{"compound": "Co", "system": "(111) thin film, ~8 Å thick, outermost Co replaced by Ni", "method": "DFT-PBE", "net magnetic moment μ [Bohr magnetons per atom]": 1.18}
{"compound": "ordered InAs0.75P0.25", "space_group": "P-43m", "method": "DFT-PBE", "highest Gamma-point phonon wavenumber of the calculated cell [cm⁻¹]": 280.6, "E_mix (ref. InAs and InP, both F-43m) [meV atom⁻¹]": 5.515}